Al4NiRhRu2 (space group Pmm2)
functional: HSE06 hybrid DFT
bulk elastic modulus: 208 GPa

ZrSrAs2O8 (space group C2/m)
functional: SevenNet-l3i5 (machine-learned potential)
bulk elastic modulus: 53 GPa

AuCs4RbP2 (space group R-3m)
functional: DFT (PBEsol)
bulk elastic modulus: 18 GPa

AlGaB2P4 (space group Amm2)
functional: PET-OMAD-S (machine-learned potential)
bulk elastic modulus: 114 GPa

Zn3HgS3Se (space group R3m)
functional: DFT (PBEsol)
bulk elastic modulus: 69 GPa

Nb2InAlO8 (space group P2)
functional: DFT (PBEsol)
bulk elastic modulus: 196 GPa

AlAg2Pd2 (space group I4/mmm)
functional: PET-OMat-S (machine-learned potential)
bulk elastic modulus: 116 GPa

CuNiRhHf (space group Pmmm)
functional: PET-OMat-S (machine-learned potential)
bulk elastic modulus: 179 GPa

MgCdZnO3 (space group Imm2)
functional: DFT (PBEsol)
bulk elastic modulus: 122 GPa

BiBeLi (space group P63mc)
functional: DFT (PBEsol)
bulk elastic modulus: 51 GPa

CaGa2SiN4 (space group I-42m)
functional: SevenNet-l3i5 (machine-learned potential)
bulk elastic modulus: 143 GPa

CoPt3Fe2 (space group C2/m)
functional: PET-OMat-S (machine-learned potential)
bulk elastic modulus: 200 GPa

Sn2Ni3Ag2 (space group R-3m)
functional: MACE-MPA-0 (machine-learned potential)
bulk elastic modulus: 98 GPa

InZn2Rh (space group I-4m2)
functional: MACE-MPA-0 (machine-learned potential)
bulk elastic modulus: 113 GPa

NbTaSnS4O2 (space group Cm)
functional: SevenNet-0 (machine-learned potential)
bulk elastic modulus: 54 GPa

Fe2Ca2Ge2C (space group C2/m)
functional: DFT (PBEsol)
bulk elastic modulus: 86 GPa

Bi2PtPdSr2 (space group Pc)
functional: DFT (PBEsol)
bulk elastic modulus: 60 GPa

Ti2NbGeSi5 (space group C2)
functional: DFT (PBEsol)
bulk elastic modulus: 161 GPa

ZnNaKTe2 (space group I-4m2)
functional: DFT (PBEsol)
bulk elastic modulus: 21 GPa

Hg2CuBSe2S2 (space group Pmn21)
functional: SevenNet-l3i5 (machine-learned potential)
bulk elastic modulus: 60 GPa

TlHGeF6 (space group P1)
functional: DFT (PBEsol)
bulk elastic modulus: 12 GPa

Au2AsPSe8 (space group P1)
functional: rVV10
bulk elastic modulus: 19 GPa

Nb3C2P (space group P63/mmc)
functional: DFT (PBEsol)
bulk elastic modulus: 266 GPa

Bi2Zn2NaRb (space group P-3m1)
functional: PET-OMat-S (machine-learned potential)
bulk elastic modulus: 21 GPa

In3GaP2Sb2 (space group Cm)
functional: DFT (PBEsol)
bulk elastic modulus: 55 GPa

ordered Ga0.625Sc0.375N (space group P3m1)
functional: PET-OMAD-S (machine-learned potential)
bulk elastic modulus: 160 GPa

Sn2NiAuPd (space group P3m1)
functional: MACE-MPA-0 (machine-learned potential)
bulk elastic modulus: 101 GPa

Al2Ga3PAs4 (space group R3m)
functional: PET-MAD-S 1.6 (machine-learned potential)
bulk elastic modulus: 68 GPa

H2AlCl5 (space group P1)
functional: rVV10
bulk elastic modulus: 8 GPa

MgHf2B6 (space group P6/mmm)
functional: DFT (PBEsol)
bulk elastic modulus: 223 GPa

Cd2Hg2Ba3As4 (space group P-3m1)
functional: HSE06 hybrid DFT
bulk elastic modulus: 42 GPa

NbAl2Mn3 (space group P4/mmm)
functional: DFT (PBEsol)
bulk elastic modulus: 179 GPa